Simulation summary

| Crystal | Symmetry | Case | Functional | Volume [Å³ per atom] |
|---|---|---|---|---|
| HfNbCr2Al2C2 | P3m1 | - | SevenNet-l3i5 (machine-learned potential) | 14 |
| half-Heusler CoMnSb | F-43m | - | GGA-PBEsol | 16 |
| NbAlMo | P3m1 | - | revPBE | 17 |
| CaCNP | R3m | - | r²SCAN | 20 |
| ScInCd2Al2O8 | Pm | at 3 GPa | GGA-PBE | 12 |
| Ca3LaCr2O8 | Amm2 | - | PBE+U | 13 |
| C15 LaAl2 | - | - | r²SCAN | 22 |
| Sr2HfSnO6 | P4/mmm | at 8 GPa | GGA-PBE | 13 |
| TaNb3C4 | Pmmm | +3% uniaxial strain along [001] | MACE-MPA-0 (machine-learned potential) | 12 |
| ordered PbS0.2Te0.8 | I4/mmm | - | GGA-PBE | 34 |
| FeCoNi | P3m1 | +1.5% uniaxial strain along [0001] | MEAM (force field) | 11 |
| NiIn3 | Pm-3m | - | GGA-PBEsol | 20 |
| CaCuOS | Pmmm | - | MACE-MPA-0 (machine-learned potential) | 17 |
| TiCd2 | P63/mmc | - | optB88-vdW | 20 |
| GaAl2PAs2 | P3m1 | at 0.5 GPa | SevenNet-0+D3(BJ) (machine-learned potential) | 22 |
| ordered LuGaPSb0.5As0.5 | Pmm2 | - | GGA-PBE | 28 |